First-principles data

Within DFT (r2SCAN), a neutral Co-on-Zr antisite defect in Zr2CoNi3Si4 (No. 115) (pure-element reservoirs, 40-atom supercell) (remark: doubtful) is found to have a formation energy of 4.12 eV.
Within LAK, Al2PN (No. 123) is found to have an average volume per atom of 12.4 Å^3/atom.
Within r2SCAN0, a Bi dopant on a Co site in Li2CoSnS4 (No. 7) (1 out of 4) is found to have a calculated max. energy gap near EF of 1.580 eV, a calculated energy gap between occupied and unoccupied states of 1.444 eV, a total magnetization of the cell of 8 μB and a max. atomic spin moment ms of 2.654 μB. Measurements on undoped Li2CoSnS4 (monoclinic, Pc) find a band gap of 2.42 eV.
The (001) surface of Ca2ScO3 (Immm) (4.9 Å film) was studied in HSE03, where its calculated band gap equals 0.00 eV.
A neutral Hf self-interstitial in Hf5Co2Au (No. 140) (pure-element reservoirs, 32-atom supercell) was studied in DFT (PBEsol), where its formation energy equals 2.47 eV.
YNiP2 (No. 119) was studied in optB86b-vdW, where its near-Fermi-level density of states (DOS, window half-width ≈ 0.4 eV) equals 0.340 states/eV per atom.
The (11-20) surface of Pb2CdSnSe4 (No. 160) (6.3 Å thick layer) was studied in SG4 (remark: doubtful: it includes the strain energy of another functional's geometry), where its surface energy equals 0.45 J m⁻².
Within DFT (r2SCAN), a thin film exposing the (101) face of RuIrCu (~10 Å thick, outermost Cu replaced by Ag) is found to have a calculated band gap of 0.00 eV.
The (100) surface of Ba2Mn3As2O2 (No. 139) (7.8 Å thick layer) was studied in DFT (PBEsol) (remark: not the ground state), where its near-Fermi-level density of states (DOS, window half-width ≈ 0.2 eV) equals 0.622 states/eV per atom, its spin polarisation in the vicinity of the Fermi level equals -32.68 % and its max. atomic spin moment ms equals 3.720 μB.
The (11-20) surface of Co2Cu5 (No. 166) (5.0 Å thick layer) was studied in DFT (PBEsol), where its surface energy equals 2.21 J m⁻².
A thin film exposing the (100) face of CaPdAuGa2 (≈8-Å-thick layer with the outermost Au substituted by Cu, indices in the ordered crystal's lattice basis) was studied in DFT (r2SCAN), where its near-Fermi-level density of states (DOS, window half-width ≈ 0.2 eV) equals 0.625 states/eV per atom.
Within MACE-MPA-0 (machine-learned potential), a neutral Hf-on-Sb antisite (next to 3 Hf and 3 Zr) in HfZr3Sb2As2 (P3m1) (32-atom cell, from the pure elements) is found to have a formation energy of 3.95 eV.
germanium disulphide (GeS2) (No. 122) was studied in hybrid DFT (HSE06), where its calculated max. energy gap near EF equals 3.731 eV and its calculated energy gap between occupied and unoccupied states equals 3.731 eV. Experiment gives GeS2 (phase not stated) a band gap of 3.4 eV.
ordered Hf1.5Ti1.5Ni2Zn (No. 139) was studied in PET-OMat-S (machine-learned potential), where its formation energy from the elements equals -0.31 eV atom⁻¹.
Within WC, SiO2 (I-42d) is found to have a calculated max. energy gap near EF of 5.879 eV and a calculated energy gap between occupied and unoccupied states of 5.879 eV. Measurements on SiO2 (hexagonal, P3121) find a band gap of 8.9 eV (direct).
The (001) surface of Ti4MoC4 (No. 87) (8.6 Å thick layer) was studied in hybrid DFT (HSE06), where its electron work function equals 3.99 eV.
The (110) surface of W3Cr2 (No. 123) (4.3 Å thick layer) was studied in DFT (PBEsol), where its surface energy equals 3.34 J m⁻².
The (100) surface of GaAl2As3 (No. 31) (8.0 Å thick layer) was studied in DFT (LDA), where its calculated band gap equals 1.12 eV.
Within SCAN+rVV10, scandium sesquiselenide (Sc2Se3) (No. 164) is found to have a formation energy from the elements of -1.87 eV atom⁻¹.
Within BLYP, Nb2VAu2 (No. 139) is found to have a formation energy from the elements of -0.12 eV atom⁻¹.
Within DFT (PBEsol), Ge substituting for In (11-fold site) in SrAg6In4 (P3) (1 in 12) is found to have an energy of substitution of 0.28 eV.
Within DFT (r2SCAN), Pb substituting for Al in Sr2AlNbO6 (Fm-3m) (1 in 4) is found to have a lattice constant a of 7.930 Å, a doped-site bond distance d_avg, averaged over the 6 nearest neighbours of 2.177 Å and a volume change per atom of 5.591 %.
Within HSE12s, the neutral Te vacancy (site 2 of 3) in Ti5Te8 (No. 12) (26-site supercell) is found to have a near-Fermi-level density of states (DOS, window half-width ≈ 0.4 eV) of 0.428 states/eV per atom.
The (10-10) surface of Hf2TlC MAX phase (14.3 Å thick layer) was studied in hybrid DFT (HSE06), where its near-Fermi-level density of states (DOS, window half-width ≈ 0.2 eV) equals 0.370 states/eV per atom.
MoNi2Si2 (P4/mbm) was studied in hybrid DFT (HSE06), where its near-Fermi-level density of states (DOS, window half-width ≈ 0.4 eV) equals 0.114 states/eV per atom.
The (001) surface of Pd2Au2Ag3 (No. 12) (12.5 Å thick layer) was studied in MS-B86bl (remark: doubtful: it includes the strain energy of another functional's geometry), where its surface energy equals 1.09 J m⁻².
Within hybrid DFT (HSE06), Au substituting for As (6-fold site) in alpha-As2Te3 (C2/m) (1 in 12) (remark: doubtful: it includes the strain energy of another functional's geometry) is found to have an energy of substitution of 0.75 eV.
Within SCAN+rVV10, ordered CoSeBr0.75Cl0.25 (No. 1) (remark: doubtful) is found to have a hole effective mass (harmonic mean over directions) of 1.786 m0.
Within hybrid DFT (HSE06), the (11-20) surface of diiron silicide (Fe2Si) (No. 164) (5.8 Å thick layer) (remark: doubtful: it includes the strain energy of another functional's geometry) is found to have a surface energy of 1.32 J m⁻².
Within vdW-DF-C09, ordered CdGeP0.5As1.5 (No. 5) is found to have a formation energy from the elements of -0.03 eV atom⁻¹.
The neutral Si vacancy (next to 3 Hf, 1 Si and 5 Ta) in Hf2Ta3Si4 (No. 14) (36-site supercell) was studied in DFT (r2SCAN), where its average outward displacement of the defect's nearest neighbors equals -0.032 Å and its displacement d_max of the most displaced host atom equals 0.145 Å.
Within optB88-vdW, a thin film exposing the (101) face of ZrTiAg (~10 Å thick, outermost Ag replaced by Zn) is found to have a near-Fermi-level density of states (DOS, window half-width ≈ 0.2 eV) of 1.187 states/eV per atom, a spin polarisation in the vicinity of the Fermi level of 3.91 % and a max. atomic spin moment ms of 0.637 μB.